* YMgCo2Ge2 (space group P-3m1, no. 164): r²SCAN average partial charge on yttrium by Bader partitioning 1.71 e, average partial charge on magnesium by Bader partitioning 1.60 e, average partial charge on cobalt by Bader partitioning -0.62 e, average partial charge on germanium by Bader partitioning -1.03 e
* NbCoCuAl (space group F-43m, no. 216): r²SCAN average partial charge on niobium by Bader partitioning 0.99 e, average partial charge on cobalt by Bader partitioning -1.46 e, average partial charge on copper by Bader partitioning -0.95 e, average partial charge on aluminum by Bader partitioning 1.41 e
* NaPH2Se2 (space group C2/m, no. 12): r2SCAN+rVV10 average partial charge on sodium by Bader partitioning 0.85 e, average partial charge on phosphorus by Bader partitioning 1.42 e, average partial charge on hydrogen by Bader partitioning -0.51 e, average partial charge on selenium by Bader partitioning -0.62 e
* Ti3CoNi2 (space group P4/mmm): r²SCAN average partial charge on titanium by Bader partitioning 1.31 e, average partial charge on cobalt by Bader partitioning -1.26 e, average partial charge on nickel by Bader partitioning -1.34 e
* Sr3Ag3Ga8 (space group Immm, no. 71): r²SCAN average partial charge on strontium by Bader partitioning 1.34 e, average partial charge on silver by Bader partitioning -0.39 e, average partial charge on gallium by Bader partitioning -0.35 e
* B2 YAu: r²SCAN average partial charge on yttrium by Bader partitioning 1.74 e, average partial charge on gold by Bader partitioning -1.74 e
* Tc3Se4Cl (space group P-1, no. 2): r2SCAN+rVV10 average partial charge on technetium by Bader partitioning 0.71 e, average partial charge on selenium by Bader partitioning -0.40 e, average partial charge on chlorine by Bader partitioning -0.54 e
* Ca2CuAu3Ga4 (space group P-4m2, no. 115): r²SCAN average partial charge on calcium by Bader partitioning 1.45 e, average partial charge on copper by Bader partitioning -0.25 e, average partial charge on gold by Bader partitioning -1.24 e, average partial charge on gallium by Bader partitioning 0.26 e
* SrPt(PO4)2 (space group C2/c, no. 15): r²SCAN average partial charge on strontium by Bader partitioning 1.73 e, average partial charge on platinum by Bader partitioning 1.82 e, average partial charge on phosphorus by Bader partitioning 3.86 e, average partial charge on oxygen by Bader partitioning -1.41 e
* SrPt3Al2 (space group P6/mmm, no. 191): r²SCAN average partial charge on strontium by Bader partitioning 1.43 e, average partial charge on platinum by Bader partitioning -1.79 e, average partial charge on aluminum by Bader partitioning 1.97 e
* Mg3Ag4In (space group R-3m, no. 166): r²SCAN average partial charge on magnesium by Bader partitioning 1.56 e, average partial charge on silver by Bader partitioning -1.19 e, average partial charge on indium by Bader partitioning 0.06 e
* AgAuS3 (space group P21/c, no. 14): r²SCAN average partial charge on silver by Bader partitioning 0.46 e, average partial charge on gold by Bader partitioning 0.13 e, average partial charge on sulfur by Bader partitioning -0.20 e
* Y3CuAl4 (space group Pmmn, no. 59): r²SCAN average partial charge on yttrium by Bader partitioning 1.50 e, average partial charge on copper by Bader partitioning -2.03 e, average partial charge on aluminum by Bader partitioning -0.61 e
* ScAuGa (space group P-6m2, no. 187): r²SCAN average partial charge on scandium by Bader partitioning 1.63 e, average partial charge on gold by Bader partitioning -1.44 e, average partial charge on gallium by Bader partitioning -0.18 e
* ordered K0.5Li0.5HgI3 (space group R-3, no. 148): r2SCAN+rVV10 average partial charge on potassium by Bader partitioning 0.82 e, average partial charge on lithium by Bader partitioning 0.91 e, average partial charge on mercury by Bader partitioning 0.46 e, average partial charge on iodine by Bader partitioning -0.44 e
* MnRuIrSi (space group F-43m, no. 216): r²SCAN average partial charge on manganese by Bader partitioning 0.91 e, average partial charge on ruthenium by Bader partitioning -0.49 e, average partial charge on iridium by Bader partitioning -1.21 e, average partial charge on silicon by Bader partitioning 0.79 e
* C13H16AgClN2 (space group P-1, no. 2): r2SCAN+rVV10 average partial charge on silver by Bader partitioning 0.45 e, average partial charge on carbon by Bader partitioning 0.16 e, average partial charge on nitrogen by Bader partitioning -1.35 e, average partial charge on hydrogen by Bader partitioning 0.05 e, average partial charge on chlorine by Bader partitioning -0.67 e
* Ni15GaGe4 (space group P4/mmm, no. 123): r²SCAN average partial charge on nickel by Bader partitioning -0.09 e, average partial charge on gallium by Bader partitioning 0.46 e, average partial charge on germanium by Bader partitioning 0.22 e
* Cs5Au4Cl (space group Immm): r²SCAN average partial charge on cesium by Bader partitioning 0.80 e, average partial charge on gold by Bader partitioning -0.79 e, average partial charge on chlorine by Bader partitioning -0.86 e
* Pd2As (space group Amm2, no. 38): r²SCAN average partial charge on palladium by Bader partitioning -0.07 e, average partial charge on arsenic by Bader partitioning 0.14 e
* Rh2GaB2 (space group I4/mmm, no. 139): r²SCAN average partial charge on rhodium by Bader partitioning -0.51 e, average partial charge on gallium by Bader partitioning 0.47 e, average partial charge on boron by Bader partitioning 0.27 e
* Fr2AgCuF6 (space group I4/mmm, no. 139): r²SCAN average partial charge on francium by Bader partitioning 0.95 e, average partial charge on silver by Bader partitioning 0.91 e, average partial charge on copper by Bader partitioning 1.66 e, average partial charge on fluorine by Bader partitioning -0.74 e
* Ti5Zn3 (space group P4/mmm, no. 123): r²SCAN average partial charge on zinc by Bader partitioning -1.11 e
* PrFeGe2O7 (space group P21/c, no. 14): r2SCAN+U average partial charge on praseodymium by Bader partitioning 2.32 e, average partial charge on iron by Bader partitioning 1.95 e, average partial charge on germanium by Bader partitioning 2.47 e, average partial charge on oxygen by Bader partitioning -1.32 e
* ZnGa2Sn (space group Cmcm, no. 63): r²SCAN average partial charge on zinc by Bader partitioning 0.01 e, average partial charge on gallium by Bader partitioning -0.09 e, average partial charge on tin by Bader partitioning 0.18 e
* Ba2In2As3 (space group C2/m, no. 12): r2SCAN+rVV10 average partial charge on barium by Bader partitioning 1.32 e, average partial charge on indium by Bader partitioning 0.52 e, average partial charge on arsenic by Bader partitioning -1.23 e
* La2ZnScS5 (space group Cmc21, no. 36): r²SCAN average partial charge on lanthanum by Bader partitioning 1.84 e, average partial charge on zinc by Bader partitioning 0.91 e, average partial charge on scandium by Bader partitioning 1.78 e, average partial charge on sulfur by Bader partitioning -1.27 e
* Mn2Fe4Ge2C (space group Fmmm, no. 69): r²SCAN average partial charge on manganese by Bader partitioning 0.62 e, average partial charge on iron by Bader partitioning 0.31 e, average partial charge on germanium by Bader partitioning -0.52 e, average partial charge on carbon by Bader partitioning -1.44 e
* Cd2NpMoO8 (space group Cmmm, no. 65): r2SCAN+U average partial charge on cadmium by Bader partitioning 1.42 e, average partial charge on neptunium by Bader partitioning 2.85 e, average partial charge on molybdenum by Bader partitioning 2.90 e, average partial charge on oxygen by Bader partitioning -1.07 e
* Sr3Zn2Si3 (space group Cmcm, no. 63): r²SCAN average partial charge on strontium by Bader partitioning 1.35 e, average partial charge on zinc by Bader partitioning -0.31 e, average partial charge on silicon by Bader partitioning -1.14 e
* AgCuPu2O8 (space group P-1, no. 2): r2SCAN+U average partial charge on silver by Bader partitioning 1.13 e, average partial charge on copper by Bader partitioning 1.29 e, average partial charge on plutonium by Bader partitioning 2.70 e, average partial charge on oxygen by Bader partitioning -0.98 e
* LaY2NpO8 (space group P2/m, no. 10): r²SCAN average partial charge on lanthanum by Bader partitioning 2.15 e, average partial charge on yttrium by Bader partitioning 2.26 e, average partial charge on neptunium by Bader partitioning 2.90 e, average partial charge on oxygen by Bader partitioning -1.20 e